DFT results

compound & space group & case & theory & remark & relative energy vs. Cm ordering [meV atom⁻¹] \\
\hline
LuPd3Au & No. 2 & - & r²SCAN+D3(BJ) & doubtful: it includes the strain energy of another functional's geometry & 13.24 \\
K2CdGeSe3S & Cmc21 & - & r²SCAN & - & -0.480 \\
K2SrZn2Se3S & No. 1 & ordered, space group P1, 41% unlike pairs & r²SCAN & - & -5.412 \\
Ti2Nb4Ni9 & C2/m & - & HSE06 & doubtful: it includes the strain energy of another functional's geometry & 4.251 \\
ZrTi3B2 & P1 & P1 order with 41% unlike pairs & HISS & doubtful: it includes the strain energy of another functional's geometry & 4.272 \\
GdYO4 & No. 12 & ordered, space group C2/m, 64% unlike pairs & HSE06 & doubtful: it includes the strain energy of another functional's geometry & -0.631 \\
MgCu2In2S5 & No. 8 & - & r²SCAN & - & 56.64 \\
Mg2Cd2ZnS5 & No. 1 & ordered, space group P1, 55% unlike pairs & r²SCAN & - & -1.315 \\